DFT results

Within r2SCAN meta-GGA, In6Ca5 (Immm) is found to have a plasma frequency of 4.69 eV, a rms Fermi velocity of 7.69 ×10⁵ m/s, a resistivity times mean free path of 18.6 ×10⁻¹⁶ Ω m², a lowest plasma frequency of 2.75 eV, a highest plasma frequency of 5.41 eV and a resistivity times mean free path along best axis of 14.4 ×10⁻¹⁶ Ω m².

Within r2SCAN meta-GGA, EuAu2In4 (Pnma) is found to have a states at Fermi level with spin-orbit coupling of 0.42 per eV per atom.